underdense amorphous InGaZnO$_{4}$ of density 4.75 g/cm³, O atom (bonded to 1 In and 2 Ga; 3.52 Å from the defect) at interstitial H (charge +1; as a hydroxyl; nearest metals Zn at 2.4 Å, Zn at 2.4 Å, Ga at 2.7 Å, In at 2.9 Å and Zn at 3.4 Å)
functional: LAK on r²SCAN geometries
remark: such values missed their lab check; a learned potential made the glass
electric quadrupole coupling constant C_Q of the O-17 nucleus: 5.24 MHz